tetragonal CoGa₅Sc (space group P4/mmm) by DFT-HSE06 => theoretical electronic band gap 0.00 eV
tetragonal Pb₂SnSrTe₄ (space group P4/mmm), shear strain of +0.75% between the [110] and [001] directions by vdW-DF-cx => theoretical electronic band gap 0.74 eV